SiH₂I₂ adsorbate on a clean RuAl(110) substrate, associative (non-dissociative) adsorption at 1.00 nm⁻² | r²SCAN+rVV10 (remark: at best metastable, as a reacted form is lower in r2SCAN+rVV10) | shortest I(adsorbate)-Ru(surface) bond length: 2.70 Å | maximum change in I–Si bond length upon adsorption: 0.049 Å | maximum change in Si–H bond length upon adsorption: 0.006 Å
HI adsorption complex on clean Ru(0001), associative (non-dissociative) adsorption at 0.99 nm⁻² | RPBE (remark: at best metastable, as a reacted form is lower in r2SCAN+rVV10) | shortest I(adsorbate)-Ru(surface) bond length: 2.75 Å
SiHI2 adsorbed on Ru/Si-terminated CsCl-type RuSi(110) | rev-vdW-DF2 | shortest adsorbate-to-substrate I–Ru bond distance: 2.82 Å | shortest adsorbate-to-substrate Si–Ru bond distance: 2.32 Å | longest I-Si bond length in the adsorbate: 2.71 Å | d(Si–H) in the adsorbate: 1.50 Å